First-principles data

Task: estimate the r²SCAN+U result for Cr16O23 in C2.
Answer: maximum local magnetic moment 2.51 μ_B, μ0M 0.00 T and lowest energy among non-FM spin configurations, referenced to FM -61 meV per magnetic atom

Task: estimate the r²SCAN+U result for LaCo2AlO5 in P3c1.
Answer: maximum local magnetic moment 2.44 μ_B, μ0M 0.00 T and lowest energy among non-FM spin configurations, referenced to FM -67.4 meV per magnetic atom

Task: estimate the r²SCAN+U+rVV10 result for Ni3SnO5 in P-1.
Answer: maximum local magnetic moment 1.68 μ_B, μ0M 0.00 T and lowest energy among non-FM spin configurations, referenced to FM -91 meV per magnetic atom

Task: estimate the r²SCAN+U result for Mn2MoO5 in I4_1/amd.
Answer: maximum local magnetic moment 4.22 μ_B, μ0M 0.00 T and lowest energy among non-FM spin configurations, referenced to FM -36 meV per magnetic atom

Task: estimate the r²SCAN+U+rVV10 result for Bi2Co2O5 in I4/mmm.
Answer: maximum local magnetic moment 2.39 μ_B, μ0M 0.00 T and lowest energy among non-FM spin configurations, referenced to FM -59 meV per magnetic atom

Task: estimate the r²SCAN+rVV10 result for Co2RuSb4 in P21/c.
Answer: maximum local magnetic moment 0.68 μ_B, μ0M 0.01 T and unsigned degree of spin polarisation at EF 10 %

Q: What does r²SCAN+U+rVV10 give for FeReF7 in Fmmm?
A: The maximum local magnetic moment is 4.01 μ_B, the μ0M is 0.00 T and the lowest energy among non-FM spin configurations, referenced to FM is -73 meV per magnetic atom.

Q: What does r²SCAN+rVV10 give for Co2Te3 in P-31c?
A: The maximum local magnetic moment is 1.83 μ_B, the μ0M is 0.00 T, the unsigned degree of spin polarisation at EF is 0.00 % and the lowest energy among non-FM spin configurations, referenced to FM is -25 meV per magnetic atom.

Task: estimate the r²SCAN+U result for La2VO5 in P2_1/m.
Answer: maximum local magnetic moment 0.73 μ_B, μ0M 0.00 T and lowest energy among non-FM spin configurations, referenced to FM -10 meV per magnetic atom

Q: What does r2SCAN give for CeMnFeB6 in C2/m?
A: The maximum local magnetic moment is 1.97 μ_B, the μ0M is 0.00 T, the unsigned degree of spin polarisation at EF is 0.00 % and the lowest energy among non-FM spin configurations, referenced to FM is -86 meV per magnetic atom.

Q: What does r2SCAN give for CrRuSi2 in P2_1?
A: The maximum local magnetic moment is 1.79 μ_B, the μ0M is 0.00 T, the unsigned degree of spin polarisation at EF is 0.00 % and the lowest energy among non-FM spin configurations, referenced to FM is -5 meV per magnetic atom.

Task: estimate the r²SCAN+rVV10 result for SnIr2O7 in C2/c.
Answer: maximum local magnetic moment 0.31 μ_B, μ0M 0.00 T, unsigned degree of spin polarisation at EF 0.00 % and lowest energy among non-FM spin configurations, referenced to FM -19 meV per magnetic atom

Task: estimate the r²SCAN+rVV10 result for cubic SrVO3 in Pm-3m (remark: the magnetic order is undecided).
Answer: maximum local magnetic moment 0.82 μ_B, μ0M 0.21 T, unsigned degree of spin polarisation at EF 98 % and lowest energy among non-FM spin configurations, referenced to FM 2 meV per magnetic atom

Q: What does r2SCAN give for MoFePt2 in I4/mmm?
A: The maximum local magnetic moment is 3.08 μ_B, the μ0M is 0.40 T, the unsigned degree of spin polarisation at EF is 30 % and the lowest energy among non-FM spin configurations, referenced to FM is 104 meV per magnetic atom.

Q: What does r2SCAN give for Zr3CoZn in P4mm (remark: the magnetic order is undecided)?
A: The maximum local magnetic moment is 1.54 μ_B, the μ0M is 0.05 T, the unsigned degree of spin polarisation at EF is 16 % and the lowest energy among non-FM spin configurations, referenced to FM is -2 meV per magnetic atom.

Q: What does r²SCAN+rVV10 give for MoPt3P5 in Pca2_1 (remark: the magnetic order is undecided)?
A: The maximum local magnetic moment is 0.37 μ_B, the μ0M is 0.00 T, the unsigned degree of spin polarisation at EF is 0.00 % and the lowest energy among non-FM spin configurations, referenced to FM is -3 meV per magnetic atom.

Task: estimate the r2SCAN result for Cr2NiIn in C2/m.
Answer: maximum local magnetic moment 2.99 μ_B, μ0M 0.01 T and unsigned degree of spin polarisation at EF 2 %

Q: What does r²SCAN+rVV10 give for Cu2Hg2O5 in P4_2/m (remark: the magnetic order is undecided)?
A: The maximum local magnetic moment is 0.07 μ_B, the μ0M is 0.00 T, the unsigned degree of spin polarisation at EF is 30 % and the lowest energy among non-FM spin configurations, referenced to FM is 1 meV per magnetic atom.

Experimentally, Fe2O3 (R-3c) has an ordered moment of 5 μB (α, corundum, for Fe, approximate, neutron diffraction) and a saturation magnetisation of 0.002513 T (hematite (α), approximate, variable; weak spontaneous magnetisation from spin canting and defects).
Task: estimate the r²SCAN+U+rVV10 result for alpha-Fe2O3.
Answer: maximum local magnetic moment 3.88 μ_B, μ0M 0.00 T and lowest energy among non-FM spin configurations, referenced to FM -259.8 meV per magnetic atom

Task: estimate the r2SCAN result for MnOs2B in R3m.
Answer: maximum local magnetic moment 3.32 μ_B, μ0M 0.00 T, unsigned degree of spin polarisation at EF 0.00 % and lowest energy among non-FM spin configurations, referenced to FM -192 meV per magnetic atom

Q: What does r²SCAN+U give for VO in P-6m2?
A: The maximum local magnetic moment is 1.93 μ_B, the μ0M is 0.00 T and the lowest energy among non-FM spin configurations, referenced to FM is -563 meV per magnetic atom.

Task: estimate the r2SCAN result for SrLa5Ni2N6 in P4/nmm (remark: the magnetic order is undecided).
Answer: maximum local magnetic moment 0.48 μ_B, μ0M 0.06 T, unsigned degree of spin polarisation at EF 79 % and lowest energy among non-FM spin configurations, referenced to FM 1 meV per magnetic atom

Q: What does r²SCAN+U give for CrSbO4 in I4_1md?
A: The maximum local magnetic moment is 2.41 μ_B, the μ0M is 0.00 T and the lowest energy among non-FM spin configurations, referenced to FM is -9 meV per magnetic atom.

Q: What does r²SCAN+rVV10 give for CoTiW2S6 in Cmcm?
A: The maximum local magnetic moment is 2.05 μ_B, the μ0M is 0.00 T, the unsigned degree of spin polarisation at EF is 0.00 % and the lowest energy among non-FM spin configurations, referenced to FM is -36.1 meV per magnetic atom.

Q: What does r2SCAN give for Th5Co9Si11 in I-4?
A: The maximum local magnetic moment is 0.91 μ_B, the μ0M is 0.20 T, the unsigned degree of spin polarisation at EF is 12 % and the lowest energy among non-FM spin configurations, referenced to FM is 8 meV per magnetic atom.

Task: estimate the r2SCAN result for Fe6Al9Ge in P4mm.
Answer: maximum local magnetic moment 1.21 μ_B, μ0M 0.01 T, unsigned degree of spin polarisation at EF 19 % and lowest energy among non-FM spin configurations, referenced to FM -79 meV per magnetic atom

Q: What does r²SCAN+U give for Mn3PdF8 in R-3?
A: The maximum local magnetic moment is 4.26 μ_B, the μ0M is 1.04 T and the lowest energy among non-FM spin configurations, referenced to FM is -44 meV per magnetic atom.

Q: What does r2SCAN give for Co3RhIn4 in Im-3m?
A: The maximum local magnetic moment is 1.58 μ_B, the μ0M is 0.11 T, the unsigned degree of spin polarisation at EF is 4 % and the lowest energy among non-FM spin configurations, referenced to FM is -44 meV per magnetic atom.

Q: What does r2SCAN give for Sr5As3 in C2/m (remark: the magnetic order is undecided)?
A: The maximum local magnetic moment is 0.05 μ_B, the μ0M is 0.04 T and the unsigned degree of spin polarisation at EF is 40 %.

Task: estimate the r²SCAN+rVV10 result for CoGeNS2 in Pmm2.
Answer: maximum local magnetic moment 1.89 μ_B, μ0M 0.01 T, unsigned degree of spin polarisation at EF 21 % and lowest energy among non-FM spin configurations, referenced to FM -58 meV per magnetic atom

Measurements on Co3Pt (phase not stated) find a saturation magnetisation of 1.382 T.
Task: estimate the r2SCAN result for Co3Pt in P-6m2.
Answer: maximum local magnetic moment 2.03 μ_B, μ0M 1.41 T, unsigned degree of spin polarisation at EF 62 % and lowest energy among non-FM spin configurations, referenced to FM 51 meV per magnetic atom

Q: What does r²SCAN+rVV10 give for Ti3AuSb5 in Pmmn (remark: the magnetic order is undecided)?
A: The maximum local magnetic moment is 0.28 μ_B, the μ0M is 0.04 T, the unsigned degree of spin polarisation at EF is 23 % and the lowest energy among non-FM spin configurations, referenced to FM is 2 meV per magnetic atom.